Calculated properties

* tantalum cobalt antimonide Ta$_4$Co$_5$Sb$_5$ in I$\bar{4}$, no. 82: r²SCAN formation enthalpy -0.31 eV/atom
* La$_8$Ga$_2$Bi intermetallic in C2/m, no. 12: r²SCAN bandwidth of hyperbolic dispersion 0.00 eV, average interband ε₂ between 800 and 2500 nm 48
* potassium mercury arsenide K$_4$HgAs$_2$ in R$\bar{3}$m, no. 166: r2SCAN+rVV10 basal-plane hole effective mass 2.7 m0, hole effective mass along c 10 m0
* potassium protactinium plutonium sulfide K$_4$PaPu$_3$S$_8$ in R$\bar{3}$m, no. 166: r2SCAN+rVV10 electronic density of states N(E$_F$) with SO coupling 0.66 per eV per atom
* Zr$_2$MoPd intermetallic in P4/mmm, no. 123: r²SCAN formation enthalpy -0.41 eV/atom
* Ag$_5$Au$_6$Sn intermetallic in Immm, no. 71: r²SCAN silver 4d occupation number per atom 9.9, centroid of the occupied Ag 4d PDOS (E$_F$ = 0) -4.68 eV, gold 5d occupation number per atom 9.8, centroid of the occupied Au 5d PDOS (E$_F$ = 0) -4.45 eV, tin 5s occupation number per atom 1.7, centroid of the occupied Sn 5s PDOS (E$_F$ = 0) -7.51 eV
* La6Pd2Al in Immm: r²SCAN lanthanum 5d occupation number per atom 2.2, centroid of the occupied La 5d PDOS (E$_F$ = 0) -1.48 eV, lanthanum 4f occupation number per atom 0.1, centroid of the occupied La 4f PDOS (E$_F$ = 0) -1.51 eV, palladium 4d occupation number per atom 9.1, centroid of the occupied Pd 4d PDOS (E$_F$ = 0) -3.70 eV
* Lu$_2$CoGa$_3$ intermetallic in P$\bar{3}$m1, no. 164: r²SCAN elastic constant C$_{11}$ 192 GPa, elastic constant C$_{12}$ 66.1 GPa, elastic constant C$_{13}$ 42.6 GPa, elastic constant C$_{33}$ 177 GPa, elastic constant C$_{44}$ 58.9 GPa, elastic constant C$_{14}$ -3.7 GPa
* YSc2As3 in Immm: r²SCAN perceptual lightness L* 70, a* coordinate in CIELAB color space 0.00, colour coordinate b* 1, CIELAB chroma C* 1
* rhombohedral lead niobate in R3m, no. 160: r²SCAN E(VB) − E(VB−1) 0.20 eV
* SrMg$_2$In$_2$ intermetallic in P4/nmm, no. 129: r²SCAN strontium 4d density of states at the Fermi energy per eV per strontium atom 0.56, indium 5s density of states at the Fermi energy per eV per indium atom 0.045, indium 5p density of states at the Fermi energy per eV per indium atom 0.86
* cesium copper chloride CsCuCl$_2$ in R$\bar{3}$m, no. 166: r2SCAN+rVV10 average Cs Bader charge 0.88 e, average Cu Bader charge 0.52 e, average Cl Bader charge -0.70 e
* CrMn$_2$Zn intermetallic in Fm$\bar{3}$m, no. 225: r²SCAN reflectance trough wavelength 620 nm, reflectance R(λ$_{dip}$) 29 %
* MgAg$_7$Zn$_5$ intermetallic in Imm2, no. 44: r²SCAN average Mg Bader charge 1.57 e, average Ag Bader charge -0.32 e, average Zn Bader charge 0.13 e
* nickel digermanide in Cmce, no. 64: r²SCAN reflectance trough wavelength 720 nm, reflectance R(λ$_{dip}$) 54 %
* Nb$_2$MoFe intermetallic in P4/mmm, no. 123: r²SCAN density of states at the Fermi level 0.75 per eV per atom